DFT results

rev-vdW-DF2 predicts that CH3CH2OH adsorbed on Mo(110) with a precoverage of 1.7 C6H6 nm⁻² (surface cell area 1.75 nm²) has a net Bader charge on the adsorbate of -0.10 e, a work function change on adsorption of -0.32 eV and a highest harmonic wavenumber of the adsorbate of 3185 cm-1.
rev-vdW-DF2 gives cyclo[CCCHCH(O)CHCH] adsorbed on Ir(100) a net Bader charge on the adsorbate of -0.81 e, a work function change on adsorption (one adsorbate per 1.19 nm²) of -0.71 eV and a highest harmonic wavenumber of the adsorbate of 3079 cm-1.
rev-vdW-DF2 gives Zr(C2H5)CpCl2 adsorbed on Al-terminated D023-ZrAl3(110) (remark: a bond is so stretched that an adsorbate may be little more than its pieces) a net Bader charge on the adsorbate of -1.17 e, a work function change on adsorption (one adsorbate per 2.45 nm²) of -0.28 eV and a highest harmonic wavenumber of the adsorbate of 3168 cm-1.
r²SCAN+rVV10 predicts that GaMe3 adsorbed on α-cristobalite SiO2(101) with 4.9 Cl per nm² (undissociated, 0.61 molecules/nm²) (remark: at best metastable, as a reacted form is lower in r2SCAN+rVV10) has a net Bader charge on the adsorbate of 0.00 e and a vacuum level shift on adsorption of 0.04 eV.
rev-vdW-DF2 gives Ni(iPr-amd)2 adsorbed on Ni/Si-terminated NiSi(111) precovered with 3.9 Cl per nm² (1.54 nm² cell, iPr-amd: N,N'-diisopropylacetamidinate) (remark: the surface itself rearranges; the layer rearranges into a higher form than its reference, and a lower one may exist; an adsorbed state may be short-lived; the search may have missed a lower arrangement of the layer) a net Bader charge on the adsorbate of -1.15 e, a work function change on adsorption of -1.44 eV and a highest harmonic wavenumber of the adsorbate of 3098 cm-1.
rev-vdW-DF2 gives Ru(CO)5 adsorbed on the Al-terminated RuAl(100) surface precovered with 14.9 Al atoms/nm² (surface cell area 1.61 nm²) (remark: an adsorbed state may be short-lived; the layer is metastable) a net Bader charge on the adsorbate of -6.61 e, a work function change on adsorption of 0.39 eV and a highest harmonic wavenumber of the adsorbate of 1990 cm-1.